DFT results

amorphous InGaZnO4, Zn atom (bonded to 5 O; 3.39 Å from the defect) at interstitial H (charge -1; as H on metal; nearest metals In at 1.9 Å, Ga at 2.0 Å, Zn at 2.6 Å, Ga at 3.1 Å and Zn at 3.4 Å) / HSE06 on r2SCAN geometries (remark: such values missed their lab check; a learned potential made the glass; usually not the lowest form at this charge) / quadrupole coupling C_Q of ⁶⁷Zn 20.2 MHz